Computed values

Crystal, Space group, System, Functional, Result
ZrSn2PtSe8, C2, "2D form, 2-layer slab", DFT (LDA), E_vac − E_VBM 6.06 eV
Mo6PtNi, P4/mmm, "Re substituting for Mo (next to 8 Mo and 4 Ni), 1 in 24", HSE03, average DOS within approximately ±0.4 eV of the Fermi level 0.677 states/eV per atom